DFT results

Task: estimate the PET-OMAD-S (machine-learned potential) result for CaCu5-type SrCu5 in P6/mmm (-3% biaxial strain in the (0001) plane) (remark: without LO-TO splitting).
Answer: highest Γ-point phonon frequency 251 cm-1

Q: What does DFT (r2SCAN) give for monoclinic ordered Ge₀.₇₅Si₁.₂₅C in Pm?
A: The V/N is 13.6 Å³ per atom.

Q: What does PBE0+D3(BJ) give for BiScAl2O6 in P21/c (on the lattice of LuScAl2O6)?
A: The calculated smallest direct gap is 3.830 eV.

Q: What does MACE-MPA-0 (machine-learned potential) give for HfFeH2 in Cmmm?
A: The lowest ω_opt(Γ) (< 0 if imaginary) is -277.4 cm-1.

Q: What does WC give for rhombohedral LaPb₂TaO₆ in R3̄ (remark: doubtful: it includes the strain energy of another functional's geometry)?
A: The heat of formation is -2.43 eV/atom.

Q: What does DFT-PBEsol give for cubic MnFe in Pm3̄m (+3% uniaxial deformation along [111], cell otherwise fixed)?
A: The density of states within about 0.2 eV of the Fermi energy is 1.159 states/eV per atom, the mean Fermi speed is 3.075 10⁵ m/s, the spin polarization near the Fermi level is 48.35 %, the largest atomic spin magnetic moment is 1.683 μ_B, the energy relative to the unstrained structure is 12.96 meV atom⁻¹ and the uniaxial stress (tension positive) is 12.70 GPa.

Task: estimate the r2SCAN+rVV10 result for Pt3S2Se4 in Cm (remark: doubtful).
Answer: density of states within about 0.2 eV of the Fermi energy 0.132 states/eV per atom

Task: estimate the CHGNet 0.3.0 (machine-learned potential) result for MgSO in R3m (+1.6% biaxial strain in the (0001) plane).
Answer: energy relative to the unstrained structure 2.179 meV atom⁻¹ and mean in-plane normal stress in the tension-positive convention 1.595 GPa